{"formula": "CuGaSSe", "sg": "Cc", "case": "(010) surface, 3.8 Å film", "xc": "PBE", "ionization energy [eV]": 5.65}
{"formula": "MoWS2Se2", "sg": "Pm, no. 6", "xc": "r²SCAN+D3(BJ)", "lattice constant a [Å]": 5.595, "lattice constant b [Å]": 3.237, "lattice constant c [Å]": 12.78, "density [g/cm³]": 7.200, "mean distance to the nearest neighbour [Å]": 2.440, "β of the conventional cell [°]": 90.92}